DFT (PBEsol) gives V2TaNbS8 in Immm (remark: doubtful: the cell and its end members may not have kept one structure) a mixing enthalpy with respect to Cmmm VNbS4 and Cmmm VTaS4 of -1.479 meV atom⁻¹.